DFT results

overlayer of atomic nitrogen on the Sc/Si-terminated (010) surface of ScSi (lattice parameters c < a < b), supercell area of 1.16 nm² | harmonic free energies on RPBE//rev-vdW-DF2 (remark: not checked against measurements; rough, and ignores reactions; a lower bound, as no denser layer was counted) | equilibrium surface density of the adlayer, 200 °C, 10 Pa N₂: 13.8 per nm² | equilibrium surface density of the adlayer, 300 °C, 10 Pa N₂: 13.8 per nm² | equilibrium surface density of the adlayer, 400 °C, 10 Pa N₂: 13.8 per nm²
bare ruthenium(0001), reaction Ru(tmm)(CO)3 → C7H5O3Ru* + H* (by C-H scission; Ru(tmm)(CO)3 = tricarbonyl(trimethylenemethane)ruthenium) at a full inhibitor layer of 1,3-dimethylimidazol-2-ylidene (bound by IMe → C5H7N2* + ½ H2; 3.8 per nm²), surface cell area 1.57 nm² | rev-vdW-DF2//r²SCAN+rVV10 (remark: not checked against measurements; from a constrained structure, not a true saddle) | apparent activation energy relative to the separated reactants: 3.81 eV | E_TS − E_IS, with the adsorbed state as initial state (IS): 4.26 eV | change in transition-state energy on inhibition, inhibited minus uninhibited, most favourable site on each surface: 6.84 eV
bare tungsten(110), reaction [S]* + Mo(MeCp)(CO)2(NO) → [S]Mo(MeCp)(CO)(NO)* + CO (Mo(MeCp)(CO)2(NO) = dicarbonyl(methylcyclopentadienyl)(nitrosyl)molybdenum) at a full inhibitor layer of butanethiol (bound by BuSH → C4H9* + S* + ½ H2; 2.7 per nm²), surface cell area 1.48 nm² | r²SCAN+rVV10 | transition-state Bader charge of the reacting S atom: -0.95 e | transition-state Bader charge of the reacting Mo atom: 1.52 e | transition-state Bader charge of the reacting C atom: 1.03 e
a free-standing (001) film of 5 cation layers cut from θ (C2/m) Al2O3, indexed on a 11.8 × 2.9 × 5.6 Å cell, bare | HSE06 on r²SCAN+rVV10 geometries (remark: not checked against measurements; the k-mesh can miss a band edge) | E_vac − E_VBM at the surface with the higher E_vac: 7.65 eV | ionization potential (IP) at the face with the lower vacuum level: 7.31 eV | E_vac − E_CBM at the surface with the higher vacuum level: 3.62 eV | electron affinity χ at the face with the lower vacuum level: 3.28 eV | calculated E_gap (counting any surface states): 4.0 eV
4H-SiC, substitutional Co on the C site, 4H, [Co_C(k)] = 1×10²⁰ cm⁻³, q = -1, Co atom relaxed off-site, akin to an interstitial–vacancy complex, electron–phonon scattering not included, T = 300 K, BTE-RTA | r²SCAN + T-matrix and Boltzmann transport (remark: this method missed its lab check on dopants that give free carriers; the defect's scattering is probably a little low) | frequency below which phonons carry 50% of the heat: 2.4 THz | Λ_ph at 50% cumulative κ_ph: 2200 nm
a-In₂O₃, O atom (bonded to 4 In; 3.38 Å from the defect) at interstitial H (charge -1; as a hydroxyl; nearest metals In at 2.6 Å, In at 2.7 Å, In at 2.7 Å, In at 2.8 Å and In at 2.9 Å) | r2SCAN meta-GGA (remark: such values missed their lab check; a learned potential made the glass; it may ionize in a larger cell; metals trap two of the electrons, and in HSE06 such forms are almost never as stable as charge +1) | ¹⁷O quadrupole coupling constant (C_Q): -1.51 MHz | quadrupolar asymmetry: 0.84
gas-phase dissociation Si(OMe)3(OiPr) → Si(OMe)2(OiPr) + OCH3 | r²SCAN-D4//ωB97X-D3(BJ) (remark: not checked against measurements) | bond dissociation energy D_0: 4.96 eV
gas-phase dissociative ionization e⁻ + c-C6H12 → C6H11⁺ (SMILES [CH]1CCCCC1) + H + 2 e⁻, parent molecule: cyclohexane | r²SCAN-D4//ωB97X-D3(BJ) | thermochemical threshold E_th(0 K): 11.00 eV
reaction Rh(acac)(CO)2* → Rh(CO)2* + acac* on Si-terminated MnP-type RhSi(011) (axes b < a < c), acac: acetylacetonate | harmonic transition-state theory on RPBE//rev-vdW-DF2 | log10 of the forward rate constant in s⁻¹ at 200 °C: 13.0 | log10 of the forward rate constant in s⁻¹ at 300 °C: 13.0 | log10 of the forward rate constant in s⁻¹ at 400 °C: 13.0 | log10 of the site-normalized backward rate constant in s⁻¹ at unit coverages, 300 °C: 8.5 | log10 of the fraction of gas-phase collisions with the surface that lead to reaction at 300 °C: 0.0
low-density amorphous InGaZnO₄ (4.75 g/cm³), Ga atom (bonded to 4 O at 1.84 to 1.85 Å), sample 1, generated by quenching, no defect introduced | LAK on r²SCAN geometries (remark: such values missed their lab check; a learned potential made the glass) | NQCC C_Q for Ga-71: -6.3 MHz
CH₃CH(CH₃)CH₃ on the mixed aluminum/rhodium-terminated RhAl (110) surface | rev-vdW-DF2 (remark: this method missed its lab check) | adsorption energy ΔE_ads (exothermic negative): -0.49 eV | energy of formation from CH₄(g) and H₂(g): 1.40 eV
isolated Ru atom on unsupported graphene with a 21.8° tilt GB made up of five- and seven-membered rings | RPBE on r²SCAN+rVV10 geometries (remark: the same calculation in r2SCAN+rVV10 missed its lab check) | E_bind at the most favourable binding site, free-atom reference, positive when bound: 1.10 eV | E_TS (through-sheet penetration, free atom = 0): 2.86 eV | most favorable site energy, adatom on the perfect sheet as reference: -0.19 eV | transition-state energy for passing through the sheet, relative to an adatom on the pristine sheet: 3.77 eV
insertion channel of the gas-phase SiH₂ + SiHCl₃ reaction leading to SiH₃SiCl₃ | ωB97X-D3(BJ) | singlet TS entropy with respect to the isolated reactants (step 2 of 2, 298 K, 1 bar): -143.1 J/(mol K) | zero-point correction to the barrier measured from the separated reactants for step 2 of 2 on the singlet pathway: 8.9 kJ/mol
gaseous HfF4(OMe2), name: (dimethyl ether)tetrafluorohafnium | ωB97M-V//ωB97X-D3(BJ) (remark: not checked against measurements; the ion is at best metastable) | vertical photodetachment energy of the anion: 1.60 eV
wurtzite GaN, substitutional W on the Ga site, charge state +3 | HSE06 hybrid DFT (remark: from a small supercell, whose images affect the defect strongly) | d(W–N) for the 4 closest N atoms: 1.87 Å | force constant k of the W–N stretch (4 nearest N atoms): 23.9 eV/Å²
diamond cubic Si (space group Fd3̄m), substitutional Ba, each chemical potential set to the energy per atom of the pure element | rev-vdW-DF2 with HSE06 band edges (remark: not converged with the cell's size; not checked against measurements) | defect formation energy at mid-gap: 3.09 eV | lowest-formation-energy charge state at midgap: 0.00 e
pre-reactive complex for the oxidative addition reaction Ni(PF₃)₃ + SiH₂Cl₂ → NiH(SiHCl₂)(PF₃)₃ in the gas phase, multiplicity = 1 | ωB97M-V//ωB97X-D3(BJ) (ωB97X-V for some structures) (remark: not checked against measurements) | 298 K enthalpy referenced to the isolated reactants: -45.3 kJ/mol
H-terminated Ge(111) (one H per surface Ge atom), etch step (*Ge)3GeH + H2O(g) + H2O(g) → (*Ge)2GeH(OH) + *GeH + H2O(g) (H2O breaking the Ge-Ge back bond, with a second H2O as the proton's relay), cell area 1.25 nm² | HSE06-D3(BJ)//r²SCAN+rVV10 with a ωB97M-V cluster correction (remark: not checked against measurements) | total adsorption energy of the two co-adsorbed reactants (negative for exothermic adsorption): -0.47 eV | energy of the separated products relative to the separated reactants: 0.93 eV | energy change on forming the adsorbed products from the separated reactants: 0.69 eV | energy required to desorb the volatile reaction product: 0.24 eV
unsupported 8-cation-layer (111) slab cleaved from ferroelectric o-ZrO₂ (Pca21), polar axis: c, cell area: 46 Å², adsorbed H₂O: 4 per face, H⁺ moved from positive to negative face: 1 | r²SCAN+rVV10 (remark: not checked against measurements) | ⟨d_bond⟩ in cation layer 1 from the P+ face: 2.170 Å | ⟨d_bond⟩ in cation layer 2 from the P+ face: 2.150 Å | ⟨d_bond⟩ in cation layer 3 from the P+ face: 2.149 Å | ⟨d_bond⟩ in cation layer 4 from the P+ face: 2.148 Å | ⟨d_bond⟩ in cation layer 5 from the P+ face: 2.148 Å | ⟨d_bond⟩ in cation layer 6 from the P+ face: 2.148 Å
BaTiO3 (space group P4mm), tetragonal perovskite structure, in shear on (001) along [010], other stresses relaxed | r2SCAN meta-GGA (remark: in r2SCAN the structure is unstable, or nearly so, even before it's strained) | Ti-O bond length (most elongated bond of this type) under a shear strain of 0%: 1.993 Å | Ti-O bond length (most elongated bond of this type) under a shear strain of 1.4%: 2.217 Å | Ti-O bond length (most elongated bond of this type) under a shear strain of 1.92%: 2.219 Å | Ti-O bond length (most elongated bond of this type) under a shear strain of 2.4%: 2.220 Å | Ti-O bond length (most elongated bond of this type) under a shear strain of 3.5%: 2.224 Å | Ti-O bond length (most elongated bond of this type) under a shear strain of 7%: 2.222 Å
the reactant complex of the gas-phase abstraction HfF4 + SiH3 → HfF3 + SiH3F, doublet | ωB97X-D3(BJ) | relative entropy at 298 K and 1 bar (vs. separated reactants): -116.2 J/(mol K) | additional inter-reactant Hf–Si bond distance: 3.19 Å | Hf-Si Mayer bond order (extra bond between the reactants): 0.19 | Hirshfeld charge of the first reactant fragment: -0.15 e | integrated spin density on the atoms of reactant 1: 0.24
surface reaction TiCpCl3(ads) + AlI₂(ads) → TiCpCl2(ads) + AlClI₂(ads) on Al-terminated Al₃Ti(110) | rev-vdW-DF2 (remark: this method missed its lab check; the program warned about an electronic state; the path may rise further; only an estimate, as no saddle converged) | E_act vs. separately adsorbed reactants: 0.15 eV
gaseous SiH(NHtBu), name: (tert-butylamido)hydridosilicon | ωB97X-D3(BJ) | central atom–ligand distance d(Si–H): 1.531 Å | silicon–nitrogen distance: 1.707 Å | hydrogen–silicon–nitrogen angle: 93 °
gas-phase dissociation BMeF⁺ → BF + CH3⁺ | ωB97M-V//ωB97X-D3(BJ) (remark: not checked against measurements) | ΔE_diss(0 K): 5.01 eV